## Br2 Hf1 Mn1 O2 [Pmm2], +3.6% uniaxial deformation along [010]
vdW-DF-C09 results
magnetization M: 0.00 μ_B/atom